DFT results

## Li1 O6 Ru1 Ti1 Zn1 in R3, rhombohedral
r2SCAN+U results
bulk modulus: 173 GPa

## Co1 Ga1 Y1 in Pnma, orthorhombic
r2SCAN results
calculated band gap: 0.00 eV

## K2MgMn2P2F2 in I4/mmm
r2SCAN results
largest atomic moment: 3.87 μB
magnetisation: 0.00 T
lead of parallel spins over the best other order: -522 meV per magnetic atom

## Mn4Co8Ge3P in Pm-3m
r2SCAN results
net moment: 1.31 μB per atom

## As1 La5 P3 in Cm, monoclinic
HSE06 results
energy of formation: -1.59 eV per atom

## Co6 Ta1 Zn1 in Fm-3m, cubic, double counting: fixed, bands: r2scan, kelvin: 600
r2SCAN+DMFT at 600 K with a fixed double counting results
magnetic ions' share of the states at the poorer edge of the gap by DMFT, taken as 0 if there is no gap or a wide band sets it: 0.00 %

## Ca10 H34 Ni29 in P4/mmm, tetragonal
r2SCAN results
energy of formation: -0.33 eV per atom

## Ge3 N4 in Fddd, orthorhombic
HSE06 results
calculated least direct gap: 3.26 eV
calculated band gap with spin-orbit coupling: 3.26 eV

## W2FePd in P4/mmm
r2SCAN results
density: 15.41 g/cm³
energy above competing phases: 238 meV/atom
cohesive energy: 6.00 eV/atom
states at Fermi level: 0.69 per eV per atom

## Ra6Bi2O11 in P1
r2SCAN results
net moment: 0.00 μB per atom

## Co8 Hf2 In3 Ti3 in Pm-3m, cubic
r2SCAN results
net moment: 0.00 μB per atom

## RuNb2O5 in P-1
r2SCAN results
calculated band gap: 0.00 eV